SrErCuTe3 (space group Cmcm) by r2SCAN+rVV10 (remark: 4f levels left out) => calculated band gap 0.8 eV
tetragonal GdTmP2O8 (space group I-4m2) by HSE06 hybrid DFT (remark: 4f levels left out) => calculated band gap 7.9 eV
tetragonal Sr8Ba (space group I4/mmm) by r2SCAN meta-GGA => calculated band gap 0.0 eV
tetragonal Rb3FrS2 (space group P-4m2) by r2SCAN+rVV10 => calculated band gap 1.9 eV
orthorhombic InFe2Sc (space group Pmma) by HSE06 hybrid DFT => calculated band gap 0.0 eV
cubic BGO (space group I-43d) by HSE06 hybrid DFT => calculated band gap 5.0 eV [measured: band gap = 4.1 eV (eulytite, 298 K, approximate)]
orthorhombic V2LiO5 (space group Pmn21) by HSE06 hybrid DFT => calculated band gap 2.6 eV
monoclinic NH4MnCl3 (space group P21/c) by HSE06 hybrid DFT => calculated band gap 5.3 eV